Computed values

ZnO, N at an interstitial site (N_i), charge +2, spin 1/2, about Cs symmetry, nucleus: O with 4 Zn at 1.93 to 1.97 Å, 2.71 Å from the atom with the most spin, mean of 2 alike / DD-PBE0 on HSE06 geometries (remark: this charge is never the stable one) / isotropic ¹⁷O hyperfine constant A_iso -2.36 MHz / ¹⁷O axial hyperfine parameter b with A∥ = a + 2b -1.45 MHz / Voronoi spin population of the atom 0.007 electrons